Calculations on ZnBe2N2 (No. 186) with r²SCAN yield a formation energy from the elements of -0.77 eV atom⁻¹.
In experiments on NaNH2 (Fddd), the formation enthalpy is -118.8 kJ/mol (298 K). Calculations on NaNH2 (No. 82) with r²SCAN yield a formation energy from the elements of -0.40 eV atom⁻¹.
Calculations on SrSiB2O6 (No. 9) with GGA-PBE yield a formation energy from the elements of -2.66 eV atom⁻¹.
Calculations on MnTcO3 (No. 161) with PBE+U yield a formation energy from the elements of -1.82 eV atom⁻¹.
Calculations on Nb3Sb (No. 223) with GGA-PBE yield a formation energy from the elements of -0.29 eV atom⁻¹.
Calculations on Mn2As2O7 (No. 5) with GGA-PBE yield a formation energy from the elements of -1.30 eV atom⁻¹.
With r²SCAN, we obtain for TiSi5O12 (I-4m2) a formation energy from the elements of -3.01 eV atom⁻¹.
Calculations on Ta2NiH (No. 140) with r²SCAN yield a formation energy from the elements of -0.26 eV atom⁻¹.
Calculations on U2Ta (No. 191) with r²SCAN yield a formation energy from the elements of 0.00 eV atom⁻¹.
With GGA-PBE, we obtain for Cd2AsCl2 (No. 14) a formation energy from the elements of -0.73 eV atom⁻¹.
Experimentally, MoCl3 (phase not stated) has a formation enthalpy of -92.5 kcal/mol, or -1 eV/atom (298 K). With r2SCAN+U+rVV10, we obtain for MoCl3 (No. 221) a formation energy from the elements of -1.01 eV atom⁻¹.
Calculations on KLaPt2S6 (No. 12) with r²SCAN yield a formation energy from the elements of -1.04 eV atom⁻¹.
Calculations on NaNbCl6 (No. 149) with r2SCAN+rVV10 yield a formation energy from the elements of -1.71 eV atom⁻¹.
Calculations on GdRe2SiC (No. 63) with r²SCAN yield a formation energy from the elements of -0.52 eV atom⁻¹.
With r²SCAN, we obtain for FeCoRuGe (No. 11) a formation energy from the elements of -0.15 eV atom⁻¹.
Calculations on RbVSe2 (Fddd) with GGA-PBEsol yield a formation energy from the elements of -0.89 eV atom⁻¹.
With r²SCAN, we obtain for SrLaH6 (No. 166) a formation energy from the elements of -0.45 eV atom⁻¹.
Calculations on TiMn2GaN (P4/mmm) with r²SCAN yield a formation energy from the elements of -0.67 eV atom⁻¹.
With r²SCAN, we obtain for SiB4O5N2 (No. 44) a formation energy from the elements of -2.12 eV atom⁻¹.
Calculations on BaPoF4 (I4/mcm) with r²SCAN yield a formation energy from the elements of -2.95 eV atom⁻¹.
With GGA-PBE, we obtain for CaCuSn (Pnma) (no spin) a formation energy from the elements of -0.46 eV atom⁻¹.
With r²SCAN, we obtain for ThSbF (No. 129) a formation energy from the elements of -2.33 eV atom⁻¹.
With r²SCAN, we obtain for EuPdSb (No. 62) a formation energy from the elements of -1.07 eV atom⁻¹.
Calculations on Ni7O8 (P4/mmm) with r2SCAN+U yield a formation energy from the elements of -1.10 eV atom⁻¹.